DFT results

aqueous Hf-O scission with H3PO4 as the etching species (Hf(OH)3-OHf(OH)3 cluster for HfO2), with 4 extra explicit water molecules and 1 M etchant, route where the new group first attaches to the metal; PBE0-D3(BJ)/SMD//B3LYP-D4 (remark: this method missed its lab check; the metal has fewer neighbors than in many solids, so may react far more easily than its film; the metal may hold too few waters; ωB97M-V's barriers on metals are below measured ones; forms with a further bridge, which can be much lower, were left out); maximum Gibbs energy rise from the reactants or any minimum to a later transition state at 25 °C 47.2 kJ mol⁻¹; log₁₀(k_TST/s⁻¹) per bond (25 °C, [etchant] = 1 M) 4.5